Computed values

At the PBEsol on r2SCAN geometries level, the (111) coherent twin boundary in Au (space group Fm-3m) (normal strain of −3% across the plane (negative = compressive), σ_⊥ held at the resulting value and its work included) (remark: not checked against measurements) shows a fault energy per unit area of 27.6 mJ/m².
At the PBEsol on r2SCAN geometries level, the I_1 stacking fault on (0001) in Zn (space group P63/mmc) (remark: not checked against measurements) shows a fault energy per unit area of 45.6 mJ/m².
According to LDA on r2SCAN geometries, the (111) ISF in Pd (space group Fm-3m) has a fault energy per unit area of 182 mJ/m².
According to r²SCAN, the (111) ISF in C (space group Fd-3m) (ε_zz = +3% (z ∥ plane normal), enthalpy at the corresponding fixed σ_zz) (remark: not checked against measurements) has a fault energy per unit area of 118 mJ/m².
At the RPBE on r2SCAN geometries level, the (111) intrinsic stacking fault in a random fcc Au0.75Pt0.25 alloy (no solute enrichment or depletion) (remark: the same calculation in r2SCAN missed its lab check) shows a stacking fault energy of 73.5 mJ/m².
According to PBEsol on r2SCAN geometries, the prismatic stacking fault (PSF) on the (11-20) plane of CdSe (cadmium selenide) (space group P63mc) (R = 1/2[1-101]) (remark: not checked against measurements) has a fault energy per unit area of 210 mJ/m².
According to r²SCAN, the (0001) ESF in Zr (space group P63/mmc) (remark: not checked against measurements) has a fault energy per unit area of 374 mJ/m² and an unrelaxed fault energy of 376 mJ/m².
At the HSE06 on r2SCAN geometries level, the intrinsic stacking fault on (111) in a random zinc-blende Ga0.5In0.5As alloy (without segregation) (remark: the same calculation in r2SCAN missed its lab check) shows a stacking fault energy of 31.6 mJ/m².
At the PBEsol on r2SCAN geometries level, the anti-phase boundary on the (110) plane in AlSb (aluminum antimonide) (space group F-43m) (after in-plane translation away from the ideal configuration, under 2% in-plane biaxial compression) (remark: not checked against measurements) shows a fault energy per unit area of 420 mJ/m².
According to r²SCAN, the antiphase boundary on (110) in GaP (space group F-43m) (after sliding sideways from the ideal structure, with 2×10²⁰ free holes per cm³) (remark: not checked against measurements) has a fault energy per unit area of 546 mJ/m².
According to HSE06 on r2SCAN geometries, the (111) ISF in AlAs (aluminum arsenide) (space group F-43m) (2×10²⁰ h⁺/cm³ in the valence band) (remark: not checked against measurements) has a fault energy per unit area of 21.6 mJ/m².
According to PBEsol on r2SCAN geometries, the IDB* configuration of the (10-10) inversion domain boundary in GaN (gallium nitride) (space group P63mc) (remark: not checked against measurements) has a fault energy per unit area of 321 mJ/m².
According to LDA on r2SCAN geometries, the I_1 stacking fault on (0001) in InN (indium nitride) (space group P63mc) (normal strain of −3% across the plane (negative = compressive), σ_⊥ held at the resulting value and its work included) (remark: not checked against measurements) has a fault energy per unit area of 48.3 mJ/m².
At the RPBE on r2SCAN geometries level, the (111) coherent twin boundary in Pt (space group Fm-3m) (normal strain of −3% across the plane (negative = compressive), σ_⊥ held at the resulting value and its work included) (remark: not checked against measurements) shows a fault energy per unit area of 180 mJ/m².
At the LDA on r2SCAN geometries level, the (111) ISF in CdTe (cadmium telluride) (space group F-43m) (normal strain of −3% across the plane (negative = compressive), σ_⊥ held at the resulting value and its work included) (remark: not checked against measurements) shows a fault energy per unit area of 18.9 mJ/m².
According to LDA on r2SCAN geometries, the (111) ISF in Rh (space group Fm-3m) (ε_∥ = +2% (biaxial, in-plane, tension positive)) (remark: not checked against measurements) has a fault energy per unit area of 188 mJ/m².
At the PBEsol on r2SCAN geometries level, the (111) intrinsic stacking fault in a random fcc Al0.917Ga0.083 alloy (no solute enrichment or depletion) (remark: the same calculation in r2SCAN missed its lab check) shows a stacking fault energy of 116 mJ/m².
At the PBEsol on r2SCAN geometries level, the anti-phase boundary on the (110) plane in BN (space group F-43m) (offset in-plane from the ideal structure, free-hole density n_h = 10×10²⁰/cm³) (remark: not checked against measurements) shows a fault energy per unit area of 5448 mJ/m².
At the HSE06 on r2SCAN geometries level, the stacking fault (2,3) on (0001) in SiC (space group P63mc) (6H polytype, Zhdanov numbers counted towards the Si face) (remark: not checked against measurements) shows a fault energy per unit area of -0.3 mJ/m².
At the RPBE on r2SCAN geometries level, the (111) coherent twin boundary in Cu3Au intermetallic (space group Pm-3m) (ε_∥ = +2% (biaxial, in-plane, tension positive)) (remark: not checked against measurements) shows a fault energy per unit area of 32.8 mJ/m².
At the PBEsol on r2SCAN geometries level, the coherent twin boundary on (111) in GaAs (space group F-43m) (a rotation twin) (remark: not checked against measurements) shows a fault energy per unit area of 22.6 mJ/m².
According to RPBE on r2SCAN geometries, the coherent twin boundary on (111) in Cu3Pt (space group Pm-3m) (remark: not checked against measurements) has a fault energy per unit area of 21.2 mJ/m².
According to r²SCAN, the anti-phase boundary on the (100) plane in TiAl intermetallic (space group P4/mmm) (R = 1/2[011]) (remark: this method missed its lab check; a lower, probably false magnetic state was set aside) has a fault energy per unit area of 376 mJ/m².
At the r²SCAN level, the (10-10) inversion domain boundary with the Holt structure in InP (indium phosphide) (space group P63mc) (translated along the interface relative to the ideal geometry) (remark: not checked against measurements) shows a fault energy per unit area of 471 mJ/m².
According to RPBE on r2SCAN geometries, the superlattice extrinsic stacking fault on (111) in Pt3Ti (space group Pm-3m) (with a shift of 1/3[-1-12] on each of two neighbouring planes) (remark: the same calculation in r2SCAN missed its lab check) has a fault energy per unit area of -74.4 mJ/m².
At the LDA on r2SCAN geometries level, the (111) ISF in ZnS (zinc sulfide) (space group F-43m) (free-electron density of 10×10²⁰ /cm³) (remark: not checked against measurements) shows a fault energy per unit area of 24.7 mJ/m².
According to LDA on r2SCAN geometries, the (111) coherent twin boundary in Si (space group Fd-3m) (remark: not checked against measurements) has a fault energy per unit area of 7.0 mJ/m².
At the PBEsol on r2SCAN geometries level, the (111) ISF in InAs (indium arsenide) (space group F-43m) (ε_zz = +3% (z ∥ plane normal), enthalpy at the corresponding fixed σ_zz) (remark: not checked against measurements) shows a fault energy per unit area of 27.5 mJ/m².
At the LDA on r2SCAN geometries level, the IDB* configuration of the (10-10) inversion domain boundary in ZnO (zinc oxide) (space group P63mc) (ε_zz = +3% (z ∥ plane normal), enthalpy at the corresponding fixed σ_zz) (remark: not checked against measurements) shows a fault energy per unit area of 150 mJ/m².
At the PBEsol on r2SCAN geometries level, the I_1 stacking fault on (0001) in Re (space group P63/mmc) (ε_zz = +3% (z ∥ plane normal), enthalpy at the corresponding fixed σ_zz) (remark: not checked against measurements) shows a fault energy per unit area of 72.6 mJ/m².
At the LDA on r2SCAN geometries level, the twin lamella three spacings thick on (111) in InSb (space group F-43m) (both faces together) (remark: not checked against measurements) shows a fault energy per unit area of 36.6 mJ/m².
At the PBEsol on r2SCAN geometries level, the (111) ESF in Ge (space group Fd-3m) (remark: not checked against measurements) shows a fault energy per unit area of 65.0 mJ/m².